Simulation summary

Calculations on the aqueous cleavage of the Si-Si bond of SiH2-SiH2 in the ring SiH2(SiH2)4 (a cluster model of amorphous silicon) by F⁻ (3 further explicit waters, etchant at 1 mol/L, an alternative to the lowest path found, associative path) with r2SCAN-D4/SMD//B3LYP-D4 (remark: this method missed its lab check; rough, as a constrained structure stands in for a saddle) yield a free energy of activation ΔG_act (25 °C, max. rise from reactants or any prior minimum) of 78.3 kJ mol⁻¹.